Rb₂HfBr₄F₂ (space group C2/m) / r2SCAN+rVV10 / average QTAIM charge of Rb 0.87 e / average QTAIM charge of Hf 2.56 e / average QTAIM charge of Br -0.69 e / average QTAIM charge of F -0.77 e
Ti₃Mn₂Ga₃ (space group P-62m) / r2SCAN meta-GGA / average QTAIM charge of Ti 1.15 e / average QTAIM charge of Mn -0.75 e / average QTAIM charge of Ga -0.65 e
Hf2NiZnN (space group P4/nmm) / r2SCAN meta-GGA / average QTAIM charge of Hf 1.73 e / average QTAIM charge of Ni -1.40 e / average QTAIM charge of Zn -0.05 e / average QTAIM charge of N -2.00 e
LiCr₂TiSe₆ (space group P-3m1) / r2SCAN+rVV10 / average QTAIM charge of Li 0.89 e / average QTAIM charge of Cr 1.23 e / average QTAIM charge of Ti 1.71 e / average QTAIM charge of Se -0.84 e